| Crystal | System | Method | Remark | Result |
|---|---|---|---|---|
| the reaction MoF5* + SiH3* → MoF4* + SiH3F* on Si-terminated Mo5Si3(110) | - | rev-vdW-DF2 | this method puts whole depositions too far uphill | reaction energy E$_{rxn}$, non-interacting separate adsorbates -0.04 eV |
| Hf$_{2}$Si$_{2}$O$_{5}$N$_{2}$ with an amorphous structure | reaction Hf-O + HCl → Hf-Cl + H-O of one molecule with one Hf-O bond, at one 2.02 Å bond picked for a low transition state, with the attacked Hf bonded to 3 O and 2 N, and the leaving O to 1 Si and 1 Hf at an angle of 104° to the bond | PBE0-D3(BJ) on r2SCAN+rVV10 geometries | the same calculation in r2SCAN+rVV10 missed its lab check on reaction energies; a learned potential made the glass; the search is unsure in glasses with a metal; the attacked bond doesn't fully break | overall reaction energy from the free gas molecule and guest-free glass to the product (negative if downhill) 0.04 eV |
| elementary step SiH$_{3}$CH$_{3}$* → SiH$_{2}$CH$_{3}$* + H* on the Ni/Si-terminated NiSi(111) surface precovered by 1.9 acac nm⁻² | 1.54 nm² cell, acac: acetylacetonate | RPBE//rev-vdW-DF2 | not checked against measurements | reaction energy E$_{rxn}$, non-interacting separate adsorbates -0.86 eV |
| CH$_{3}$CHNCH$_{3}$* → CH$_{3}$CNCH$_{3}$* + H* on Al/Cu-terminated η2-CuAl(001) (axes b < c < a) | - | RPBE//rev-vdW-DF2 | not checked against measurements | reaction energy E$_{rxn}$, non-interacting separate adsorbates -0.02 eV |
| SiCO glass without hydrogen (carbon content 9 at.%, represented by Si$_{42}$C$_{10}$O$_{64}$) | reaction Si-O + H2S → Si-SH + H-O of one molecule with one Si-O bond, single site chosen for a low-energy transition state: bond length 1.68 Å, Si under attack with 3 O and 1 C neighbors, departing O with 2 Si neighbors and a bond angle of 125° | rev-vdW-DF2 on r2SCAN+rVV10 geometries | the same calculation in r2SCAN+rVV10 missed its lab check on reaction energies; the glass is a bond-switching model | overall reaction energy from the free gas molecule and guest-free glass to the product (negative if downhill) -0.51 eV |
| the reaction AlH(N(CH3)2)* → Al(N(CH3)2)* + H* on Al/Ru-terminated RuAl(110) | - | optB88-vdW//rev-vdW-DF2 | this method puts whole depositions too far uphill | reaction energy E$_{rxn}$, non-interacting separate adsorbates 0.13 eV |
| AlH$_{2}$(CH$_{3}$O)* splitting into AlH$_{2}$* and CH$_{3}$O* on the (110) facet of D0₂₃-ZrAl$_{3}$, Al-terminated | - | rev-vdW-DF2 | this method puts whole depositions too far uphill | reaction energy E$_{rxn}$, non-interacting separate adsorbates 0.25 eV |
| the reaction CH3F* → CH3* + F* on Si/Ti-terminated Ti5Si3(0001) | - | optB88-vdW//rev-vdW-DF2 | not checked against measurements; the program warned about an electronic state | reaction energy E$_{rxn}$, non-interacting separate adsorbates -3.84 eV |
| AlCl2F* → AlClF* + Cl* on the Al-terminated NiAl(100) surface | - | RPBE//rev-vdW-DF2 | this method puts whole depositions too far uphill | reaction energy E$_{rxn}$, non-interacting separate adsorbates -0.08 eV |
| reaction Mo(CH2CHCH2)Cp(CO)2* → Mo(CH2CCH2)Cp(CO)2* + H* on Mo(111) | - | RPBE//rev-vdW-DF2 | this method puts whole depositions too far uphill | reaction energy E$_{rxn}$, non-interacting separate adsorbates -0.53 eV |
| Ni(CO)$_{3}$(ads) → Ni(CO)$_{2}$(ads) + CO(ads) on Ni$_{2}$Al$_{3}$(10-11) with Al termination | - | optB88-vdW//rev-vdW-DF2 | this method puts whole depositions too far uphill; a bond is so stretched that an adsorbate may be little more than its pieces | reaction energy E$_{rxn}$, non-interacting separate adsorbates -0.79 eV |
| elementary step CH$_{3}$OH* → CH$_{2}$OH* + H* on Ru(10-15) precovered with 1.8 cyclopentadienyl groups per nm² | supercell area of 1.69 nm² | rev-vdW-DF2 | not checked against measurements | reaction energy E$_{rxn}$, non-interacting separate adsorbates -0.29 eV |
| La$_{2}$Si$_{2}$O$_{7}$ with an amorphous structure | reaction La-O + H2 → La-H + H-O of one molecule with one La-O bond, single site chosen for a low-energy TS and product: bond length 2.36 Å, La under attack bound to 7 O, departing O bound to 3 La with angles of 109° and 110° to that bond | rev-vdW-DF2 on r2SCAN+rVV10 geometries | the same calculation in r2SCAN+rVV10 missed its lab check on reaction energies; a learned potential made the glass; other bonds change too; the search is unsure in glasses with a metal; the attacked bond doesn't fully break | overall reaction energy from the free gas molecule and guest-free glass to the product (negative if downhill) -0.13 eV |
| the reaction Al(N(CH3)2)3* + CuI* → Al(N(CH3)2)3I* + Cu* on Al/Cu-terminated θ-CuAl2(101) | - | rev-vdW-DF2 | this method puts whole depositions too far uphill | reaction energy E$_{rxn}$, non-interacting separate adsorbates 0.28 eV |
| fluorinated α-Al2O3(0001), with 10.2 F per nm² | ligand transfer F* + Al(CH3)3 → CH3* + AlF(CH3)2, which hands CH3 to a top Al atom (originally bonded to 2 O and 2 F; already with 1 CH3 in place of as many F), 1.37 nm² cell | HSE06-D3(BJ)//r2SCAN+rVV10 | not checked against measurements; the ligand ends on another atom; the starting surface has a lower form | E$_{rxn}$, isolated reactants to isolated products -0.43 eV |
| (110) surface of silicon with every outermost atom terminated by a single fluorine atom | etch step H(g) → H (on the site's own Si), with the surface's Si-Si parted (the first reaction of H• near the Si-Si back bond of (*Si)(*SiF)SiF2; once the site has reacted with 1 F2), cell area 1.25 nm² | HSE06-D3(BJ)//r2SCAN+rVV10 with a CCSD(T) cluster correction | not checked against measurements | energy change on forming the product from the separated reactants -1.26 eV |
| reaction Ti(CH3NCH2)(N(CH3)2)Cl2* → Ti(N(CH3)2)Cl2* + CH3NCH2* on Si-terminated C49-TiSi2(021) (axes a < c < b) | - | optB88-vdW//rev-vdW-DF2 | this method puts whole depositions too far uphill | reaction energy E$_{rxn}$, non-interacting separate adsorbates 0.17 eV |
| Re(0001) bearing 5.7 terrace Cl per nm² | etch step *ReO3 + *Cl → ReO3Cl(g) (the Re is an adatom, and takes Cl from the terrace), 1.05 nm² supercell | RPBE//r2SCAN+rVV10 | not checked against measurements | ΔE$_{rxn}$ (to separated products) 1.64 eV; energy change of the surface reaction up to the adsorbed products, without desorption 0.69 eV; desorption energy (E$_{des}$) of the gas-phase product 0.95 eV; reaction energy to the adsorbed product in its lowest form found 0.33 eV; energy cost of releasing the gaseous product from its lowest adsorbed form found 1.30 eV |
| adsorbate-free c(4×4)β AlAs(001) | reaction AsH2C(CH3)3(g) → AsHC(CH3)3* + H* (dissociative adsorption) at the two atoms of one dimer (bare As and bare As), at the center dimer of a dimer block, 1.28 nm² supercell | rev-vdW-DF2//r2SCAN+rVV10 | not checked against measurements; other bonds change too | E(product) − E(separated reactants) 0.78 eV |
| Co(0001) bearing 1.2 terrace F per nm² | etch step *CoF + *F → CoF2(g) (the Co is an adatom, and takes F from the terrace), 0.84 nm² supercell | r2SCAN+rVV10 | not checked against measurements; the initial surface has a lower form; the product is barely a minimum | energy change of the surface reaction up to the adsorbed products, without desorption 0.24 eV |
| SiBr$_{2}$CH$_{3}$* dissociation to CH$_{3}$* and SiBr$_{2}$* on the Si termination of ZrSi$_{2}$(021) (c < a < b setting) | - | optB88-vdW//rev-vdW-DF2 | not checked against measurements | reaction energy E$_{rxn}$, non-interacting separate adsorbates -0.19 eV |
| reaction Si2H6* → 2 SiH3* on Ru/Si-terminated CsCl-type RuSi(110) precovered with 3.1 PF3 per nm² | supercell area of 0.97 nm² | RPBE//rev-vdW-DF2 | not checked against measurements; an adsorbate has partly split; it may split as it lands | reaction energy E$_{rxn}$, non-interacting separate adsorbates -0.55 eV |
| the reaction cyclo[CCCHCHCH]* → CHCHCCCH* on Co/Si-terminated CoSi2(110) | - | rev-vdW-DF2 | not checked against measurements; the surface itself rearranges | reaction energy E$_{rxn}$, non-interacting separate adsorbates 0.64 eV |
| SiBr$_{2}$CH$_{3}$* → CH$_{3}$* + SiBr$_{2}$* on hex. MoSi$_{2}$(10-11) (Si-term.) | - | optB88-vdW//rev-vdW-DF2 | not checked against measurements | reaction energy E$_{rxn}$, non-interacting separate adsorbates -0.40 eV |
| α-cristobalite SiO$_{2}$(101) surface with 4.9 single silanols/nm² | etch step (*O)2(*S)SiF + HF(g) + NH3(g) → (*O)2SiF2 + *SH + NH3(g) (HF breaking the Si-S back bond, with NH3 as the proton's relay; S in place of one of the site's O neighbours), cell area 1.63 nm² | rev-vdW-DF2//r2SCAN+rVV10 | not checked against measurements | E(separated products) − E(separated reactants) 0.07 eV; energy of the separated products relative to the separated reactants for the best site found 0.02 eV; reaction energy from separated reactants to adsorbed products -0.70 eV; desorption energy of the gas-phase product 0.77 eV |
| reaction Hf(CH$_{3}$O)* + H* → Hf* + CH$_{3}$OH* on Si-terminated HfSi(210) (axes b < c < a) | - | r2SCAN+rVV10//rev-vdW-DF2 | this method puts whole depositions too far uphill | reaction energy E$_{rxn}$, non-interacting separate adsorbates 1.70 eV |
| amorphous hydrogenated silicon carbonitride (a-SiCN:H) containing 21 at.% hydrogen (Si$_{46}$N$_{32}$C$_{26}$H$_{28}$ model) | reaction Si-H + HCl → Si-Cl + H2 of one molecule with one Si-H bond, mean of representative bonds, n = 3 | r2SCAN+rVV10 | this method missed its lab check on reaction energies; the glass is a bond-switching model; this glass's gap and easiest reactions may be those of defects; many such bonds gave no path | reaction energy E$_{rxn}$ (w.r.t. the isolated molecule and bare glass, by-product outgassed, negative if downhill) -0.93 eV |
| the reaction TiI* → Ti* + I* on Al-terminated γ-TiAl(110) precovered with 17.5 Al per nm² | 1.37 nm² cell | RPBE//rev-vdW-DF2 | this method puts whole depositions too far uphill | reaction energy E$_{rxn}$, non-interacting separate adsorbates 0.76 eV |
| clean (001) surface of silicon with 2×1 periodicity | reaction AsH3(g) → AsH2* + H* (dissociative adsorption; AsH2 goes to the As atom and H to the Si atom) at the two atoms of one dimer (bare Si and bare As), 2.36 nm² supercell | RPBE//r2SCAN+rVV10 | not checked against measurements | E(product) − E(separated reactants) -0.81 eV |
| dissociation of adsorbed SiH$_{2}$I$_{2}$ into SiH$_{2}$I* and I* on Si-terminated Mo$_{3}$Si(110) bearing 3.0 CO per nm² | supercell area of 1.35 nm² | r2SCAN+rVV10//rev-vdW-DF2 | not checked against measurements; it may split as it lands; an adsorbed state may be short-lived | reaction energy E$_{rxn}$, non-interacting separate adsorbates -0.39 eV |
| the reaction H2* → 2 H* on Si-terminated tetragonal WSi2(112) precovered with 7.2 F per nm² | 1.24 nm² cell | rev-vdW-DF2 | not checked against measurements; the surface itself rearranges; may include a further rebuilding of the surface | reaction energy E$_{rxn}$, non-interacting separate adsorbates -0.50 eV |
| reaction OH* → H* + O* on Si-terminated IrSi(011) (axes b < a < c) precovered with 15.3 Si per nm² | supercell area of 1.57 nm² | optB88-vdW//rev-vdW-DF2 | not checked against measurements; the surface itself rearranges; the layer is metastable | reaction energy E$_{rxn}$, non-interacting separate adsorbates -1.06 eV |